{"formula": "baddeleyite (ZrO2)", "case": "defect pair of a magnesium substitutional on zirconium and a carbon substitutional on oxygen, charge 0, spin 1, on the O site with 3 Zr at a mean 2.09 Å, about C1 symmetry, nucleus: Zr with 6 O at 2.04 to 2.32 Å and 1 C at 2.52 Å, 2.52 Å from the atom with the most spin", "xc": "DD-PBE0 on HSE06 geometries", "remark": "the isotropic part lacks core polarization", "anisotropic component (A∥ − A_iso)/2 of the ⁹¹Zr hyperfine tensor [MHz]": -5.12}